Computed values

HSE06@PBE gives Mo<sub>2</sub>S<sub>3</sub>Se in No. 25 (+3.6% biaxial strain in the (010) plane, other dimensions held) a calculated E<sub>g</sub> (direct) of 1.401 eV.
PBEsol gives Ir<sub>2</sub>Co<sub>5</sub>Ni in No. 12 (-1.6% uniaxial strain along [100]) a volume per atom of 11.4 Å³/atom.
rev-vdW-DF2 gives realgar (AsS) in P21/c (+3.6% shear strain between [010] and [001]) a direction-averaged hole mass m<sub>h</sub> (harmonic mean) of 1.190 mₑ, an energy difference ΔE with respect to the unstrained lattice of 1.437 meV atom⁻¹ and a stress in shear of 0.516 GPa.
EAM (force field) predicts that Fe<sub>4</sub>Co<sub>3</sub>Pt in No. 123 (remark: doubtful: it relaxed to a cell whose proportions differ from the given one's by over 8%) has a K<sub>0</sub> of 218 GPa.